Calculated properties

crystal & symmetry & system & method & remark & result & observed \\
\hline
MgCdZnO$_{3}$ & P3m1 & substitutional iron on the zinc site, substituted fraction x = 1/4 & GGA-PBE & - & unit-cell parameter a 3.144 Å; lattice parameter c 7.824 Å; average distance from the impurity site to the 6 nearest atoms 2.165 Å; volumetric strain based on volume per atom 0.429 % & - \\
In$_{2}$Ga$_{4}$SeS$_{5}$ & - & 2D sheet & PBE+D3 & doubtful & IP 5.81 eV & - \\
Si5C3Ge2 & Imm2 & Ga substituting for Si (site 3 of 3), 20% Ga & optB88-vdW & doubtful & average DOS within approximately ±0.4 eV of the Fermi level 0.076 states/eV per atom & - \\
InGa$_{2}$Al$_{2}$P$_{5}$ (100) & Imm2 & 7.8 Å thick & LDA & - & electron affinity (EA) 4.48 eV & - \\
K2WBr3Cl3 & Fmm2 & - & WC & doubtful: it includes the strain energy of another functional's geometry & energy of mixing ΔE$_{mix}$ (reference states: K$_{2}$WCl$_{6}$ and K$_{2}$WBr$_{6}$, both in space group Fm-3m) 5.216 meV/atom & - \\
W2SeTe3 & P3m1 & Ta substituting for W (next to 3 Se and 3 Te), 12.5% Ta & rev-vdW-DF2 & - & unit-cell parameter a 3.501 Å; lattice parameter c 13.71 Å; average distance from the impurity site to the 6 nearest atoms 2.684 Å; volumetric strain based on volume per atom 0.414 % & - \\
ZnTe & F-43m & (110) surface, 4.4 Å film & HSE06@PBE & - & theoretical minimum direct band gap 3.183 eV & bulk ZnTe (F-43m): band gap = 2.28 eV (298 K) \\
Li$_{2}$Si (11-20) & R-3m & 6.5 Å thick & PBE+D3(BJ) & - & average DOS within approximately ±0.2 eV of the Fermi level 0.239 states/eV per atom & - \\
cubic V$_{4}$GaS$_{8}$ (001) & - & 9.6 Å thick & GGA-PBEsol & - & surface energy 0.39 J/m² & - \\
beta-Ge$_{3}$N$_{4}$ (0001) & P6$_{3}$/m & 4.6 Å thick & LDA & - & theoretical minimum direct band gap 0.431 eV & - \\
rock-salt YN (001) & Fm-3m & 12.1 Å thick & r²SCAN & - & surface energy 1.14 J/m² & - \\
Ta2NbWMo2 & Cmm2 & Hf substituting for Nb, 1 in 4 & GGA-PBEsol & - & substitutional energy 0.49 eV & - \\